First-principles data

According to r²SCAN+U, neutral V_O in NASICON-type SrTi4(PO4)6 has a change in net spin moment caused by a single vacancy of 0.00 Bohr magnetons.
According to r2SCAN, neutral V_N in AcAl2N3 in Cmc21 has a change in net spin moment caused by a single vacancy of 1 Bohr magnetons.
According to r2SCAN, neutral V_Pt in Cu3Au-type Pt3Cd has a change in net spin moment caused by a single vacancy of 0.00 Bohr magnetons.
According to HSE06, neutral V_O in Li3Mg2NbO6 in Fddd has a change in net spin moment caused by a single vacancy of 0.00 Bohr magnetons.